Simulation summary

formula & space group & case & functional & remark & result \\
\hline
fluorinated monoclinic HfO2(-111), with 18.3 F per nm² & - & ligand transfer F* + AlCl(CH3)2 → CH3* + AlFCl(CH3), which hands CH3 to a top Hf atom (originally bonded to 5 F and 3 O), 1.31 nm² cell & ωB97M-V//r2SCAN+rVV10 & r2SCAN+rVV10 missed its lab check on barriers; a higher saddle may lie on the way; other bonds change too; the barrier may be largely the molecule's release from another site; the starting site has a lower form; the surface is metastable, as it has a lower form & E$_a$ from the adsorbed state 1.07 eV; E$_{TS}$ relative to the separated reactants -0.43 eV; E$_a$,rev (from the adsorbed products) 0.69 eV; highest overall barrier between any state and a later state, with the desorption step counted 1.87 eV \\
gas-phase ion-pair formation e⁻ + CuCl(vtms) → Cu(vtms)⁺ (rearranged) + Cl⁻ + e⁻ & - & vtms: vinyltrimethylsilane & ωB97M-V//ωB97X-D3(BJ) & not checked against measurements & thermochemical threshold at 0 K 6.90 eV \\
interstitial F in amorphous InGaZnO4 & - & at a site where it rests at charge -1 as a fluoride ion, with F bonded to Zn at 2.11 Å, In at 2.25 Å, In at 2.26 Å, Fermi level at the conduction band minimum, against ½F2 & DD-PBE0 & a learned potential made the glass; not checked against measurements; one site in one model & formation energy at charge -1 -3.37 eV \\
bare Ru(0001) surface & - & (ethylcyclopentadienyl)(pyrrolyl)ruthenium adsorbed, A = 1.01 nm² per cell & RPBE//r2SCAN+rVV10 & not checked against measurements; crowded by its periodic images; the adsorbed molecule has a nearly broken bond & energy of molecular adsorption, with negative values meaning bound -1.21 eV \\
cubic Sc2O3 & Ia-3 & Cl on O's site next to a vacancy of O, in the lowest form on its migration path & r2SCAN & a rival form or path lies close; not checked against measurements & Ω$_{rel}$ for q = +3 with E$_F$ at the valence-band maximum 13.5 Å3; relaxation volume ΔV$_{rel}$ of the +3 charge state, Fermi energy at the conduction band edge 17.5 Å3 \\
Σ13 (001) twist grain boundary in fcc Al & - & - & RPBE & not checked against measurements & separation energy 1.38 J m⁻² \\
a 4-atom Nb cluster on Cu(111) & - & unreacted with the surface & r2SCAN+rVV10 & this method missed its lab check & energy of the heaped or upright form less the flat-lying form 1.21 eV \\
single Ir atom on freestanding 1H-MoS$_2$ monolayer with one S vacancy in the top S layer & - & - & HSE06+rVV10 on r2SCAN+rVV10 geometries & not checked against measurements & penetration barrier from above, relative to the landing site 3.98 eV; through-sheet diffusion barrier from below, starting at the landing site 1.68 eV \\
CuAu-I ordered GaInAs$_2$ & - & point defect V$_{In}$, ordered alloy, lowest-energy configuration for each charge state & HSE06 & not checked against measurements & lowest of the three principal elastic dipole components, charge -2, Fermi level pinned to the VBM (positive = lattice dilation) -17.8 eV; middle eigenvalue of the elastic dipole tensor, charge state -2, E$_F$ at the valence band maximum (positive for lattice expansion) -9.7 eV; maximum principal elastic dipole, charge -2, E$_F$ − E$_{VBM}$ = 0 (positive for expansion) -3.2 eV \\
Mo(CO)6 adsorbed on Si0.5Ge0.5(100)-(2×1), with one Cl on each dimer atom & - & coverage 0.82 per nm², intact & r2SCAN+rVV10 & one random arrangement of the alloy & shortest non-bonded adsorbate O to surface Ge distance 3.29 Å; largest Mo-C bond length change, adsorbed minus free molecule -0.014 Å \\
one In atom filling a monovacancy 2.1 Å beneath the Mo(110) surface & - & - & rev-vdW-DF2 & this method missed its lab check on pure metals & reaction energy of In-for-Mo substitution by InH$_3$ gas, with 3/2 H$_2$(g) and solid Mo as by-products -0.89 eV; energy change on moving the impurity to this site from an equivalent site 4.4 Å below the surface 0.20 eV \\
β-Si$_3$N$_4$(0001) (NH$_2$: 6.0 nm⁻², NH: 6.0 nm⁻²) & - & etch step (*N)2(*NH)Si(OCH3) + HF(g) → (*N)2SiF(OCH3)···*NH2 (HF adding across the Si-N back bond (to *NH)), simulation cell of 1.50 nm² & RPBE//r2SCAN+rVV10 & r2SCAN+rVV10 missed its lab check on barriers & E$_a$ (from the adsorbed state) 1.57 eV; E$_{TS}$ (relative to separated reactants) 1.13 eV; E$_a$ (reverse) 0.30 eV \\
Si (silicon) & - & point defect Se$_{Si}$, charge +1, spin 1/2, about Td symmetry, nucleus: Se with 4 Si at 2.51 to 2.54 Å, part of the defect, 2.51 Å from the atom with the most spin & r2SCAN on HSE06 geometries & - & net spin within the atom's Voronoi cell 0.019 electrons \\
a-Al$_2$SiO$_5$ & - & reaction Si-O + HF → Si-F + H-O of one molecule with one Si-O bond, single representative site, bond length 1.64 Å, bond angle 129° at the leaving O, nearest neighbors 4 O for the attacked Si and 1 Si and 1 Al for the leaving O & PBE0-D3(BJ) on r2SCAN+rVV10 geometries & the same calculation in r2SCAN+rVV10 missed its lab check on reaction energies; a learned potential made the glass; the search is unsure in glasses with a metal; the molecule splits at another bond first & ΔE$_r$ with respect to the isolated gas molecule and the empty glass host (exothermic if < 0) 0.23 eV \\
gaseous Si(NEtMe)(OMe)3 & - & name: (ethylmethylamino)trimethoxysilane & ωB97X-D3(BJ) & - & Si-N internuclear distance 1.700 Å; distance from the silicon centre to a ligand oxygen atom 1.641 Å; smallest N–Si–O bond angle 107 deg; maximum N-Si-O angle 116 deg; smallest oxygen–silicon–oxygen angle 105 deg; largest oxygen–silicon–oxygen bond angle 113 deg \\
amorphous In-Ga-Zn oxide (In:Ga:Zn = 3:2:1) & - & O atom (bonded to 2 In, 1 Ga and 1 Zn; 3.90 Å from the defect) at interstitial H (charge -1; as a hydroxyl; nearest metals Zn at 2.3 Å, Ga at 2.5 Å, In at 2.7 Å, In at 2.7 Å and In at 2.7 Å) & HSE06 on r2SCAN geometries & such values missed their lab check; a learned potential made the glass; it may ionize in a larger cell; metals trap two of the electrons, and in HSE06 such forms are almost never as stable as charge +1; includes a lasting rearrangement of the glass; the sign means little, as η is near 1 & nuclear quadrupole coupling constant C_Q of ¹⁷O -1.29 MHz \\